DFT results

Q: What does DFT (LDA) give for Ta3Mo intermetallic in P4/mmm ((001) in-plane biaxial strain of -2.25%)?
A: The average volume per atom is 16 Å3/atom.

Task: estimate the DFT-PBEsol result for Cu2CdSn in P-6m2 (+2.4% biaxial strain in the (11-20) plane, other dimensions held) (remark: doubtful).
Answer: total energy per atom referenced to zero strain 12.53 meV atom⁻¹